Calculated properties

La₃NiGeS₇ (P1) by r²SCAN -> bulk over shear modulus 2.23, longitudinal sound speed 4.68 km/s, transverse sound speed 2.48 km/s, mean sound speed 2.77 km/s, Debye temperature 290 K, minimum lattice thermal conductivity 0.67 W/(m K)
Ba₂Pt₄ZnIn₃ (P4̄m2) by r²SCAN -> resistivity times mean free path along worst axis 31.2 ×10⁻¹⁶ Ω m²
Ag₂Au₆Sn (C2/m) by r²SCAN -> mean Bader charge (Ag) 0.23 e, mean Bader charge (Au) -0.20 e, mean Bader charge (Sn) 0.74 e
LaPd₂CuGa₂ (Cmmm) by r²SCAN -> states at the Fermi level per eV per atom of its element (La 5d) 1.27, states at the Fermi level per eV per atom of its element (La 4f) 0.084, states at the Fermi level per eV per atom of its element (Pd 4d) 0.32, states at the Fermi level per eV per atom of its element (Cu 3d) 0.17, states at the Fermi level per eV per atom of its element (Ga 4s) 0.057, states at the Fermi level per eV per atom of its element (Ga 4p) 0.40